Computed values

| compound | symmetry | observed | functional | remark | formation energy [eV/atom] |
|---|---|---|---|---|---|
| Ti₂NbPd₈ | C2/m | - | r²SCAN | - | -0.55 |
| SrYCuSTe₂ | Cmcm | - | vdW-DF3-opt2 | doubtful: it includes the strain energy of another functional's geometry | -1.43 |
| Fe₂Pd₁₂ZnHg | I4/mmm | - | r²SCAN | - | -0.19 |
| Zr₆N₆TeS₂ | P-31m | - | HSE | - | -1.73 |
| SrO2 | Pnma | SrO2 (I4/mmm): formation enthalpy -2.22 eV/atom (298 K) | vdW-DF-cx | doubtful: it includes the strain energy of another functional's geometry | -2.14 |
| BaSrMgPd | R3m | - | r2SCAN+SOC | - | -0.34 |
| MgCd2SSe2 | P3m1 | - | PET-OMat-S (machine-learned potential) | - | -0.74 |
| PtAu₃ | P4/mmm | - | PET-OMat-S (machine-learned potential) | - | 0.01 |